| Crystal | Case | Functional | Remark | Result |
|---|---|---|---|---|
| α-cristobalite SiO2(101) slab with 4.9 single Si–OH groups per square nanometer of surface | reaction O-Si(SiCl3)Cl2* + H2 → O-SiH(SiCl3)Cl* + HCl (co-reactant's ligand exchange; following O-H* + Si2Cl6 → O-Si(SiCl3)Cl2* + HCl; the grafted Si is bonded to one O of the surface; SiCl3 = trichlorosilyl), 1.63 nm² supercell | rev-vdW-DF2//r2SCAN+rVV10 | r2SCAN+rVV10 missed its lab check on barriers | energy barrier relative to the adsorbed reactants 1.93 eV; TS energy relative to isolated reactants 1.85 eV; reverse barrier height measured from the adsorbed product state 1.12 eV; effective barrier with desorption included (largest climb from any state to a later one along the reaction path) 1.93 eV |
| dimerized Ge(100)-(2×1), θ(H) = 1 ML, one H on every dimer atom | reaction Ge-H* + ZrCp(NMe2)3 → Ge-Zr(C5H5)(NMe2)2* + HNMe2 (ligand exchange on a hydrogen-ended surface), 1.28 nm² surface cell | HSE06-D3(BJ)//r2SCAN+rVV10 | not checked against measurements; a lower path may exist | activation barrier relative to the adsorbed state 0.26 eV; ETS relative to separated reactants -0.57 eV; reverse reaction barrier relative to the adsorbed product state 0.81 eV; overall reaction barrier, maximum energy rise from any state to a subsequent state, including product desorption 0.44 eV |